DFT results

formula & symmetry & system & method & calculated band gap E$_g$ [eV] & observed \\
\hline
CoRh$_3$Bi$_4$S$_4$ & R3, No. 146 & - & evGW@r2SCAN & 0.9 & - \\
Mg$_2$AuAlTe$_4$ & I-42m, No. 121 & - & evGW0@PBEsol & 2.2 & - \\
C40 CrSi$_2$ & - & under biaxial strain of +1.5% in the (0001) plane, other dimensions fixed & DFT-LDA & 0.3 & unstrained CrSi2 (P6222): band gap = 0.3 eV (300 K) \\
wurtzite-kesterite Ag$_2$ZnSiS$_4$ & - & uniaxial strain ∥ [001]: +1.5% & r2SCAN-L & 2.0 & unstrained Ag2ZnSiS4 (monoclinic, Pc): band gap = 3.28 eV (direct) \\